DFT results

Sc4Ge4NO2F27 [P1] by r²SCAN+rVV10 => heat of formation -3.09 eV atom⁻¹
TiPb2O3 [Pm] by r²SCAN+U+rVV10 => net magnetic moment μ 0.00 μ_B/atom
Th2CrN4 [I4/mmm], double counting: following, bands: pbesol, kelvin: 600 by PBEsol+DMFT at 600 K, paramagnetic => PM-state E_gap (DMFT) 0.0 eV, ratio of the DMFT effective mass to the band mass 1.52, DMFT-calculated electronic heat capacity coefficient per f.u. 8.0 mJ/(mol K²), largest dynamically screened local magnetic moment along a single axis in the paramagnetic phase (DMFT) 0.59 Bohr magnetons, largest unscreened (instantaneous) local moment along one axis within DMFT 1.94 Bohr magnetons
LiCuIn2Te4 [P2221] by HSE06 => calculated band gap E_g 1.53 eV
SnTa4As5 [Cm] by r²SCAN+rVV10 => formation energy ΔE_cp relative to the most competing phases 41 meV/atom, total density of states (TDOS) at E_F 0.19 per eV per atom
NiAgSbXeF11 [C2/c] by r2SCAN => volume per atom 15.1 A^3/atom
rock-salt scandium monosulphide by r2SCAN => D_calc 3.62 g/cm^3, E_coh 5.58 eV atom⁻¹, total density of states (TDOS) at E_F 0.513 per eV per atom [observed: density = 3.59 g/cm³ (pycnometry)]
AlTiSe3 [Cmc21] by r²SCAN+rVV10 => heat of formation -1.14 eV atom⁻¹
Bi2MnMgCs [I-4m2] by r2SCAN => modulus of elasticity in shear 11 GPa, elastic modulus 28 GPa
BiSnY2 [Cmcm] by r2SCAN => heat of formation -0.97 eV atom⁻¹
BiTlKF6 [Pmmm], (101) surface by r2SCAN => surface energy 0.19 J m-2
CoV2Hf [P3m1] by r2SCAN => volume per atom 14.6 A^3/atom
W6MnCo5Li2Na6O28 [Cm] by r²SCAN+U => heat of formation -1.99 eV atom⁻¹
Rh4Fe3 [C2/m] by r2SCAN => heat of formation -0.10 eV atom⁻¹
CuSiO3 (copper(II) metasilicate) [Pmma] by HSE06 => maximum atomic magnetic moment μ_max 0.77 Bohr magnetons, saturation magnetisation μ_0M_s 0.18 T
Ba3SbI3 [Pm-3m] by HSEsol => calculated band gap E_g 1.28 eV
Sr2O4 [C2/m] by r2SCAN => heat of formation -1.88 eV atom⁻¹ [observed: SrO2 (I4/mmm): formation enthalpy = -156.4 kcal/mol (single crystal, 298 K)]
Cd4O4H3Cl3 [C2/m] by r²SCAN+rVV10 => D_calc 4.64 g/cm^3, formation energy ΔE_cp relative to the most competing phases 57 meV/atom, E_coh 3.25 eV atom⁻¹
GaMgLaTe4 [Pnma] by DD-r²SCANH with spin-orbit coupling => difference between the lowest direct and fundamental band gaps (E_dir − E_g) in DD-r2SCANH 0.05 eV
HfPdBi2O6 [Pmna] by r²SCAN+rVV10 => net magnetic moment μ 0.00 μ_B/atom
PdSi6 [Pmm2] by r2SCAN => net magnetic moment μ 0.00 μ_B/atom
GeSi2O2 [P2] by r2SCAN => net magnetic moment μ 0.00 μ_B/atom
RuTi2O6 [Pmn21] by r²SCANh => maximum atomic magnetic moment μ_max 1.07 Bohr magnetons, saturation magnetisation μ_0M_s 0.00 T
GeTcO4 [I41md] by r2SCAN => D_calc 6.34 g/cm^3, formation energy ΔE_cp relative to the most competing phases 29 meV/atom, E_coh 5.30 eV atom⁻¹
MoSi2As4 [P63/mmc] by r²SCAN+rVV10 => volume per atom 21.0 A^3/atom
MnInO(AsO4) [P-1] by r²SCAN+U+rVV10 => net magnetic moment μ 0.00 μ_B/atom
SnIn2O4 [Pbca] by r²SCAN+rVV10 => volume per atom 14.7 A^3/atom
BaMo2O6 [R3m] by r2SCAN => D_calc 5.10 g/cm^3, formation energy ΔE_cp relative to the most competing phases 161 meV/atom, E_coh 5.75 eV atom⁻¹, total density of states (TDOS) at E_F 0.19 per eV per atom
AgRuO(PO4) [Pmc21] by r²SCAN+rVV10 => heat of formation -1.47 eV atom⁻¹
MoNbZrS5 [P1] by r²SCAN+rVV10 => calculated band gap E_g 0.00 eV
ZnTiN2 (zinc titanium nitride) [P3m1], (11-20) surface by r2SCAN => surface energy 1.53 J m-2
ZnFeMg2Ge2 [P4/nmm], double counting: fixed, bands: r2scan, kelvin: 600 by r²SCAN+DMFT at 600 K with a fixed double counting => magnetic-ion contribution to the states at the poorer edge of the DMFT gap (0 if there is no gap or a wide band sets it) 0.00 %